DFT results

Calculations on an F atom (in C4F5; bonded to C; F-C 1.33 Å; one of 4 alike) of reacted hexafluorobutadiene (split into C4F5 (on O) and F (on Hf)) on aminated m-HfO₂(001) with 3.8 bridging NH₂/nm² and 3.8 bridging OH/nm² (adsorbed at an areal density of 0.95/nm²) with PBEsol ΔSCF on r²SCAN+rVV10 geometries (remark: its lab check passed, but had no case like this; the surface is metastable, as it has a lower form; other products may be lower) yield a core-level F 1s binding energy (from the vacuum level of the adsorbate-free surface, calibrated to one measured line) of 692.37 eV.